HSE06@PBE gives a (001)-oriented tetragonal rutile SnO2 surface (slab thickness = 4.8 Å) a calculated E_g^dir of 2.280 eV. Experimentally, bulk SnO2 (rutile, P42/mnm) has a band gap of 3.7 eV.